DFT results

When a Ga atom (bonded to 4 O at 1.80 to 1.92 Å) in amorphous InGaZnO4 (quenched sample no. 4, free of defects) is calculated with r2SCAN with semicore states (remark: such values missed their lab check; a learned potential made the glass), the ⁷¹Ga C_Q is 24.3 MHz.